Ta2NbWO8 (P2/m) by PET-MAD-S 1.6 (machine-learned potential) -> volume per atom 12 A^3/atom
Eu2SnTiO6 (P4/mmm) by MACE-MPA-0 (machine-learned potential) -> formation energy -2.8 eV atom⁻¹